Simulation summary

Compound & Space group & System & Method & Remark & Result \\
\hline
Rb2TiWN4 & I-4 & - & HSE06 hybrid DFT & - & computed Eg^dir 2.819 eV \\
Ti3C2 & R-3m & 5 GPa & r2SCAN meta-GGA & - & lattice parameter a 3.050 Å; unit-cell parameter c 21.91 Å; ρ_calc 4.731 g cm⁻³; average nearest-neighbor distance 2.094 Å; mean distance between the Ti site and its first-shell neighbors 2.126 Å \\
HfZr5GaSb2 & Amm2 & -2% equibiaxial strain in (001) & HSE06 hybrid DFT & - & volume 21.1 Å³/atom \\
CsTaCl3 & P6_3/mmc & - & HSE06 hybrid DFT & doubtful: it includes the strain energy of another functional's geometry & formation enthalpy -1.29 eV atom⁻¹ \\
Ni5Co2Sn & I4/mmm & - & SevenNet-0 (machine-learned potential) & - & frequency of the lowest Γ-point optical mode (negative values denote imaginary frequencies) 101.9 cm-1 \\
ordered Co3Si0.5Ge1.5 & Cm & -3.6% strain along the [001] axis, no transverse cell relaxation & r2SCAN meta-GGA & - & stress along the uniaxial loading direction (positive for tension) -13.66 GPa \\
iron monosulfide & P-6m2 & 6 GPa & PBEsol+SOC & not the ground state & magnetic moment per atom 0.97 μB/atom \\
ScInCS & P2/m & under uniaxial strain of +0.5% in the [001] direction & DFT (PBEsol) & - & electronic DOS in a window of about ±0.2 eV centered on the Fermi energy 0.151 states/eV per atom; strain-induced change in total energy 0.155 meV atom⁻¹; stress along the uniaxial loading direction (positive for tension) 0.823 GPa \\
Au8Zn2Sn & C2/m & - & r2SCAN meta-GGA & - & electronic DOS in a window of about ±0.4 eV centered on the Fermi energy 0.263 states/eV per atom \\
Ba2Pb2Sb2O & I4/mmm & - & DFT (PBEsol) & - & volume 31.0 Å³/atom \\
VW3 & Immm & -1.6% equibiaxial strain in (010) & DFT (PBEsol) & - & volume 14.8 Å³/atom \\
ZnIn2 & Fm-3m & - & HSE06 hybrid DFT & - & bulk elastic modulus 44 GPa \\